Computed values

Crystal, Space group, Case, Functional, Remark, Result
pristine Rh(111), -, "gain peak (mostly the C-H stretch of CH bonded to two C and Ru) in the infrared difference spectrum (after less before, reacting groups only, field normal to the surface, 20 cm-1 line width) of the step RuCp2 → Ru(C5H5)* + C5H5*, supercell cross-section 1.0 nm²", r²SCAN+rVV10, not checked against measurements; the product may have lower forms, infrared intensity per cell of a single line as high as the gain peak 2.0 km/mol
RuSi, Pm3̄m, "Os impurity, chemical-potential range limited by precipitation of the pure elements or by vacancies forming spontaneously, without other compounds as competing phases", PBEsol on r²SCAN geometries, the same calculation in r2SCAN missed its lab check; may not be converged with the cell's size; this route is in doubt, "Q (V_Si mechanism, equilibrium, Ru-rich, from the most stable site) 4.57 eV; activation energy for Si-vacancy-mediated diffusion at equilibrium under Si-rich conditions, referenced to the most stable site 7.33 eV"
aqueous [Ta(C2O4)3(H2O)2]⁻, -, "dodecahedral, singlet, ligand bound by 6 carboxyl O; ligand, in any protonation state: oxalate", ωB97M-V/SMD//B3LYP-D4 with no outer waters, -, IAO net charge q(Ta) 2.05 e; mean intrinsic atomic orbital charge per oxalate ligand -1.18 e; mean q_IAO per H₂O ligand 0.24 e; maximum hydrogen IAO charge 0.452 e
CHCCCHO + O → CHCCCO + OH reaction with all species adsorbed on Ir(100), -, -, optB88-vdW//rev-vdW-DF2, not checked against measurements, Δ_rE for separately adsorbed species -0.17 eV
"aluminum-doped ZrO₂, monoclinic P21/c polymorph, 12.5% cation-site substitution, 3.12% of O sites vacant as compensation", -, "+2% biaxial strain relative to the polar phase's (001) plane, lowest-energy orientation for this phase, one Zr₂₈Al₄O₆₂ SQS cell", r²SCAN+rVV10, -, effective CN of Al 5.3; mean Al bond length 1.907 Å; effective CN of Zr 6.4; mean Zr bond length 2.126 Å; effective CN of O 3.2; mean O bond length 2.094 Å
first transition state in the aqueous cleavage of the Si-H bond of Si(SiH3)3-H (a cluster model of silicon) by OH⁻, -, "4 further explicit waters, etchant at 1 mol/L, associative path; at this point: Si-O forms", ωB97M-V/SMD//B3LYP-D4, -, Wiberg bond order between the central Si and the leaving H 0.81; net atomic charge of the silicon centre from intrinsic atomic orbitals 0.12 e; leaving H atom charge (IAO) -0.23 e; Si-O WBO (bond being formed) 0.18
cation-codoped polar orthorhombic ZrO₂ containing Sc (12.5% of cation sites) and W (6.25% of cation sites), -, "unstressed, a single quasi-random Zr₂₆Sc₄W₂O₆₄ supercell, uniform P reversal in which polar and spacer layers trade places", DFT (r2SCAN), the same calculation in r2SCAN+rVV10 missed its lab check; another path to the same state is lower; real films switch at far lower fields, "intrinsic coercive field from the maximum slope of the switching path, forward 6.3 MV/cm; backward intrinsic coercive field (maximum-slope estimate from the switching path) 8.5 MV/cm"
amorphous indium gallium zinc oxide with an atomic ratio of In:Ga:Zn = 3:1:2, -, "O atom (bonded to 1 In, 1 Ga and 1 Zn; 2.86 Å from the defect) at an O vacancy holding one H (charge -1; as H on metal; the missing O was bonded to 1 In and 3 Zn; nearest metals Zn at 1.7 Å, Zn at 1.9 Å, In at 2.0 Å, Zn at 2.1 Å and Zn at 3.3 Å)", HSE06 on r²SCAN geometries, "such values missed their lab check; a learned potential made the glass; it may ionize in a larger cell; metals trap two of the electrons, and in HSE06 such forms are almost never as stable as charge +1", ¹⁷O quadrupole coupling constant (C_Q) 5.75 MHz
amorphous phase of Hf₂Si₂O₅N₂, -, "reaction Si-N + H2 → Si-H + H-N of one molecule with one Si-N bond, at one 1.68 Å bond picked for a low transition state, with the attacked Si bonded to 2 O and 2 N, and the leaving N to 2 Si and 1 Hf at angles of 121° and 128° to the bond", r²SCAN+rVV10, "barely checked against measurements; a learned potential made the glass; other bonds change too; probably about 0.2 eV too low, to judge by coupled cluster on molecules; the search is unsure in glasses with a metal; includes the molecule's move from another atom, where it may react more easily; the attacked bond doesn't fully break", E_TS − E(lowest state of the molecule beside the bond) 1.18 eV
aqueous cleavage of the Si-O bond of Si(OH)2-O in the ring Si(OH)2O(SiH2O)4 (a cluster model of SiO2) by HF2⁻ with NH4⁺, -, "3 additional explicit water molecules, 1 M preassociated etchant, associative pathway", ωB97M-V/SMD//B3LYP-D4, this method missed its lab check, "electronic energy change on forming the reactant complex from the isolated reactants -54.1 kJ/mol; E_el(TS1, Si-F formation) − E_el(separated reactants) -32.1 kJ/mol; electronic energy of INT1 (adduct) relative to the isolated reactants -49.1 kJ/mol; electronic energy of TS2 (H transfer) relative to the separated reactants -44.1 kJ/mol; electronic energy of the second intermediate (adduct) relative to the isolated reactants -38.1 kJ/mol; E_elec(TS3, Si–O cleavage) − ΣE_elec(isolated reactants) -34.1 kJ/mol"
bond-switch-generated a-SiO₂ of normal density, -, "reaction Si-O + H2 → Si-H + H-O of one molecule with one Si-O bond, at the bond giving the lowest saddle point located", r²SCAN on r²SCAN+rVV10 geometries, "barely checked against measurements; the glass is a bond-switching model; probably about 0.2 eV too low, to judge by coupled cluster on molecules; the attacked bond doesn't fully break", E_TS − E(lowest state of the molecule beside the bond) 1.98 eV
HfZrO4, Pc, "N on O's site next to Sr on Hf's site, an ordered alloy, in its lowest form at each charge", hybrid DFT (HSE06), not checked against measurements, E(2+/+) - E_VBM 1.59 eV; pressure coefficient of the (+2/+1) charge transition level with respect to the valence band edge -22 meV/GPa; linear pressure coefficient of E_CBM − ε(+2/+1) 33 meV/GPa
isolated Ta adatom at the A step of stepped Ni(111) (square microfacet), -, -, transition-state theory on r²SCAN+rVV10 with RPBE's prefactor, "this method missed its lab check on barriers; the adatom is metastable, as it's lower once it enters or rearranges the surface", "downhill hop rate across the step edge, per path, 25 °C 7e-09 s⁻¹; downhill hop rate across the step edge, per path, 100 °C 9.2e-05 s⁻¹; downhill hop rate across the step edge, per path, 250 °C 4.6 s⁻¹; downhill hop rate across the step edge, per path, 400 °C 1900 s⁻¹"
GaP (F-43m) with Mg on 1.56% of the Ga sites (3.9×10²⁰ cm⁻³), -, "periodic array of neutral dopants, at the undoped r2SCAN lattice", DFT (r2SCAN), not checked against measurements, SOC correction to E_V − E_F in a rigid-band model of the pristine host at equal hole density 0.026 eV
H-terminated Si(110) (one H per surface Si atom), -, "etch step (*Si)(*SiH)2Si(OCH3) + HF(g) → (*Si)(*SiH)SiF(OCH3) + *SiH2 (HF breaking the Si-Si chain bond), supercell cross-section 1.25 nm²", RPBE//r²SCAN+rVV10, not checked against measurements, energy of adsorption before reaction (negative = favourable) -0.04 eV; reaction energy ΔE_r (product relative to isolated reactants) 0.44 eV
non-crystalline Ga-Zn oxide of metal composition Ga:Zn = 5:1, -, "O atom (bonded to 2 Ga and 1 Zn at 1.82 to 1.88 Å), defect-free, melt-quenched sample 7", LAK on r²SCAN geometries, such values missed their lab check; a learned potential made the glass, ¹⁷O quadrupole coupling constant (C_Q) 5.61 MHz
MgF₂ (110) surface, -, "reaction Mg(THF)* + 2 F* → Mg vacancy + MgF2(THF)(g) at a top Mg atom (originally bonded to 5 F), 1.58 nm^2 surface supercell", r²SCAN+rVV10, not checked against measurements, etch product desorption energy 6.31 eV
rock-salt PbS, -, Na dopant on a Pb site, DD-RSH-CAM + a hydrogenic model with r²SCAN's band mass, "spin-orbit coupling matters here, and is left out; this method missed its lab check", E(0/-) - E_VBM 0.00 eV; E_CBM - E(0/-) 0.59 eV
amorphous indium gallium zinc oxide with an atomic ratio of In:Ga:Zn = 1:3:2, -, "O atom (bonded to 1 In and 2 Ga; 2.72 Å from the defect) at an O vacancy holding two H (charge 0; as two H on metals; the missing O was bonded to 2 Ga and 2 Zn; nearest metals Zn at 1.9 Å, Ga at 2.0 Å, Ga at 2.1 Å, Zn at 2.4 Å and Zn at 3.4 Å)", DFT (r2SCAN), such values missed their lab check; a learned potential made the glass, ¹⁷O quadrupole coupling constant (C_Q) 5.46 MHz; η_Q 0.58
amorphous In-Ga-Zn oxide (In:Ga:Zn = 2:1:2), -, "O atom (neighbours Zn at 1.95 Å (which has 4 O), Zn at 2.00 Å (4 O), Zn at 2.05 Å (5 O), In at 2.34 Å (5 O); 2.66 Å from the defect) at an O vacancy holding one H (charge -1; as H on metal; the missing O was bonded to 1 In, 1 Ga and 1 Zn; nearest metals Ga at 1.8 Å, Zn at 1.9 Å, Zn at 2.5 Å, In at 2.7 Å and Ga at 3.6 Å)", LAK on r²SCAN geometries, "such values missed their lab check; a learned potential made the glass; it may ionize in a larger cell; metals trap two of the electrons, and in HSE06 such forms are almost never as stable as charge +1", ¹⁷O quadrupole coupling constant (C_Q) -2.86 MHz; η_Q 0.61
h-BN, -, "Si–Si defect pair (Si_{B}–Si_{B}), at the measured lattice, charge +1, spin 1/2, about C1 symmetry, nucleus: Si with 4 N at 1.65 to 1.93 Å, part of the defect, 2.81 Å from the atom with the most spin", r²SCAN on HSE06 geometries, -, spin-up minus spin-down electron count in the atom's Voronoi cell 0.005 electrons
"fluorinated α-Al2O3(1-102), with 8.2 terminal F and 8.2 bridging F per nm²", -, "recoil ejection of AlF from the surface, kick along the outward normal to the group AlF as a whole, which has 3 Al-O and 2 Al-F bonds to the surface and whose Al lies 1.57 Å below the highest atom, 1.22 nm² cell at 0 K, one trajectory after a recoil of 15.79 eV", r²SCAN molecular dynamics, -, normal kinetic energy of AlF at 58.6 fs 4.68 eV; normal kinetic energy of AlF at 70.55 fs 4.23 eV; normal kinetic energy of AlF at 83.02 fs 3.86 eV; normal kinetic energy of AlF at 95.68 fs 3.55 eV
reaction MoO2(acac)2* + O* → MoO2(CH3C(O)CC(CH3)O)(acac)* + OH* on Mo(110) precovered with 9.1 O per nm², -, "1.75 nm² cell, acac: acetylacetonate", harmonic transition-state theory on optB88-vdW//rev-vdW-DF2, "the same calculation in rev-vdW-DF2 missed its lab check on clean surfaces' barriers; may be too fast, as any rise to the separated fragments isn't counted", "log10 of the site-normalized forward rate constant in s⁻¹ at unit coverages, 200 °C -3.4; log10 of the site-normalized forward rate constant in s⁻¹ at unit coverages, 300 °C -0.5; log10 of the site-normalized forward rate constant in s⁻¹ at unit coverages, 400 °C 1.5"
monoclinic HfO₂, P2₁/c, "N–N defect pair (N_{O}–N_{O}), on O bonded to 3 Hf at 2.08 Å on average and O bonded to 3 Hf at 2.08 Å on average, magnetization 1 μB per cell at charge +3 and 2 μB per cell at charge +2, not the lowest-energy form at charge +2", DD-r²SCAN, "it has rearranged away from the named sites; the host also self-traps holes; such barriers missed their lab check, and real ones can be far lower", "classical hole trapping barrier from configuration-coordinate potential energy curves, defect charge +2 before capture 0.26 eV; Marcus hole-capture barrier, q = +2 0.23 eV"